First-principles data

DFT-r2SCAN gives Hg2MgTe3 (No. 156) (remark: doubtful) a κ_l,avg (300 K) of 1.501 W/m-K, a κ_ph ∥ c at 300 K of 1.238 W/m-K and a Tr(κ_L)/3 at 300 K with zero isotopic mass variance of 1.509 W/m-K. DFT-r2SCAN gives CuAuLaCa (No. 156) (same cell size and shape as CaLaIrCu) a room-temperature resistivity of 66.5 uOhm cm. DFT (LDA) predicts that ZrHfCN (No. 25) has a DOS near E_F (about ±0.2 eV) of 0.398 states/eV per atom. TM gives Ga2RhRu (No. 225) (remark: doubtful) an average electron speed at the Fermi level of 8.044 10⁵ m/s. DFT (LDA) gives Hf2InC (R3m) a DOS near E_F (about ±0.2 eV) of 0.237 states/eV per atom and an average electron speed at the Fermi level of 6.188 10⁵ m/s. HISS gives ZrHfCa2Sb4 (No. 10) a lowest optical phonon frequency at Γ (imaginary shown as negative) of 59.84 cm-1. DFT-PBEsol gives Ta4N2PAs (No. 187) a DOS near E_F (about ±0.2 eV) of 0.485 states/eV per atom, a Hill-averaged shear modulus G_H of 93.18 GPa, a VRH-averaged elastic modulus E of 247.6 GPa, a c11 of 322.8 GPa, a c12 of 154.9 GPa and a c13 of 214.3 GPa. DFT-PBEsol gives Sn2GaAuBa (No. 107) a ρλ figure of merit for basal-plane transport of 14.46 10⁻¹⁶ Ω m², a ρ × λ parallel to the c axis of 30.69 10⁻¹⁶ Ω m², a Poisson's ratio (Hill) of 0.309, a longitudinal acoustic velocity (polycrystalline average) of 3.402 km/s, a polycrystalline shear wave velocity of 1.788 km/s and a Debye temperature from elastic wave velocities of 202.2 K.